First-principles data

According to r²SCAN molecular dynamics, the recoil ejection of N from the surface of TiN(111), with a full layer of F in the places of the next N (kick along the outward normal to the N atom, which has 6 N-Ti bonds to the surface and lies 2.45 Å below the highest atom, 0.93 nm² cell at 0 K, one trajectory after a recoil of 17.59 eV) has a displacement of N along the outward surface normal after 37.02 fs of 3.55 Å, a displacement of N along the outward surface normal after 48.81 fs of 4.08 Å, a displacement of N along the outward surface normal after 60.76 fs of 4.52 Å and a displacement of N along the outward surface normal after 77.08 fs of 5.05 Å.